We ran r2SCAN on Mg$_3$Rh$_2$In (Cmmm, #65) and found that its DOS at E$_F$ is 0.40 per eV per atom. When Zr$_5$Sb$_3$ (P6$_3$/mcm, #193) is calculated with r2SCAN, the d$_{NN}$(Zr–Sb) is 2.89 Å and the shortest Zr–Zr distance is 2.89 Å. We ran r2SCAN on Hf3AgN (Cmcm) and found that its absorptive part of the interband relative permittivity at 0.5 eV is 34, its absorptive part of the interband relative permittivity at 0.75 eV is 24, its absorptive part of the interband relative permittivity at 1 eV is 28, its absorptive part of the interband relative permittivity at 1.25 eV is 23, its absorptive part of the interband relative permittivity at 1.5 eV is 19 and its absorptive part of the interband relative permittivity at 2 eV is 19. We ran r2SCAN on double perovskite K$_2$LiScF$_6$ and found that its density of states effective mass for electrons is 23 m_0, its effective density of states for electrons at T = 300 K is 2.8e+21 cm⁻³, its energy separation between the two lowest conduction bands is 0.00 eV, its effective mass of holes is 4.1 m_0, its valence band DOS mass is 15 m_0 and its N$_V$ (300 K) is 1.5e+21 cm⁻³. We ran r2SCAN on ZrTi$_2$C$_2$ (R-3m, #166) and found that its absorptive part of the interband relative permittivity at 0.5 eV is 31, its absorptive part of the interband relative permittivity at 0.75 eV is 42, its absorptive part of the interband relative permittivity at 1 eV is 20, its absorptive part of the interband relative permittivity at 1.25 eV is 19, its absorptive part of the interband relative permittivity at 1.5 eV is 20 and its absorptive part of the interband relative permittivity at 2 eV is 15. When Ca$_{11}$SnSb$_9$ (Iba2, #45) is calculated with r2SCAN+rVV10, the Sn 5s electron count per atom (filled states) is 1.7, the E$_F$-referenced center of mass of the occupied Sn 5s partial DOS is -7.83 eV, the Sn 5p electron count per atom (filled states) is 2.7, the Sb 5s electron count per atom (filled states) is 1.8, the E$_F$-referenced center of mass of the occupied Sb 5s partial DOS is -9.51 eV and the Sb 5p electron count per atom (filled states) is 4.6. When Ni2Rh (P21/m) is calculated with r2SCAN, the formation energy per atom is 0.0 eV atom⁻¹. When RbLi2(OH)3 (No. 11) is calculated with r2SCAN with spin–orbit coupling, the r²SCAN energy gap with spin-orbit interaction is 5.34 eV.